DFT results

KGeNO (space group Pca21) by HISS+SOC -> calculated lowest direct bandgap 5.397 eV
orthorhombic O5 Sc2 Ti1 (space group Cmcm), (001) surface, 10.0 Å thick film by HSE06 -> calculated lowest direct bandgap 5.463 eV
monoclinic In4 N5 Sc1 (space group Cm), (010) surface, 5.3 Å thick film by HSE06 -> calculated lowest direct bandgap 1.456 eV
CsPb2Cl5 (space group Immm), (100) surface, 10.8 Å film by HSE06 -> calculated lowest direct bandgap 4.358 eV
rhombohedral barium hexafluoroplumbate (space group R-3), (11-20) surface, 3.7 Å thick film by mBEEF -> calculated lowest direct bandgap 4.234 eV
monoclinic Bi2 Sb2 Sc2 Te9 (space group Cm), freestanding sheet, 2 ML by HSE03 -> calculated lowest direct bandgap 1.237 eV, harmonic average of the effective mass of holes over crystal directions 1.959 m0
cubic Ge1 Li1 Lu1 Ni1 (space group F-43m) by HSE06 -> calculated lowest direct bandgap 1.201 eV
orthorhombic La1 O2 (space group Amm2), (010) surface, 3.7 Å thick film by PBEsol -> calculated lowest direct bandgap 2.592 eV
KGaH2 (space group Cmcm) by r²SCAN-L -> calculated lowest direct bandgap 1.341 eV
monoclinic Au1 Cd1 K1 S2 (space group P2/c), (010) surface, 5.3 Å thick film by SCAN+rVV10 -> calculated lowest direct bandgap 2.365 eV
monoclinic Ga3 In3 S2 Te4 (space group Cm) by HSE06+D3 -> calculated lowest direct bandgap 1.560 eV
tetragonal Al1 Ba1 F1 Si1 (space group P4/nmm), (101) surface, 11.5 Å thick film by r2SCAN (remark: doubtful: the gap is so narrow that the bands may be crossed or inverted) -> calculated lowest direct bandgap 0.056 eV
tetragonal Be1 Hg3 Te4 (space group I-42m), (100) surface, 15.7 Å thick film by HSE06 (remark: doubtful: the cells may differ in a second way, such as a distortion that only some of them made, so their differences needn't come from the stated change) -> calculated lowest direct bandgap 1.490 eV
orthorhombic Ag2 Ge1 S1 Se2 (space group Cmc21), (100) surface, 6.1 Å thick film by r2SCAN -> calculated lowest direct bandgap 1.563 eV
orthorhombic Ba1 Mg1 O5 Y2 (space group Immm), (100) surface, 3.8 Å thick film by HSE06 -> calculated lowest direct bandgap 3.720 eV
monoclinic Nb3 Ni5 Sb5 (space group C2) by HSE06 -> calculated lowest direct bandgap 1.042 eV, harmonic average of the effective mass of holes over crystal directions 0.756 m0